Simulation summary

We ran GGA-PBEsol on SrHfO3 in P6_3mc (at 15 GPa) and found that its calculated E_gap is 2.21 eV. Measurements on SrHfO3 (cubic perovskite, Pm-3m) at ambient pressure find a band gap of 6.1 eV.
We ran WC on PtNiCuAl in Pmmm and found that its calculated E_gap is 0.00 eV.
We ran HSE on Sc2In2N3F3 in C2 and found that its calculated E_gap is 2.92 eV.
When CoAl2Sn2 in C2/m is calculated with HSE, the calculated E_gap is 0.00 eV.
We ran PBEsol+DMFT on CrTeBr in R3m and found that its calculated E_gap is 0.64 eV.
When Hf3NbSe8 in P-6m2 is calculated with M06-SX, the calculated E_gap is 0.00 eV.
We ran GGA-PBEsol on NbMn2S6 in C2/m and found that its calculated E_gap is 0.00 eV.
When HgS in P4_2/mnm is calculated with HSE, the calculated E_gap is 0.56 eV. In the lab, HgS (phase not stated) shows a band gap of 2.0 eV (pigment vermilion).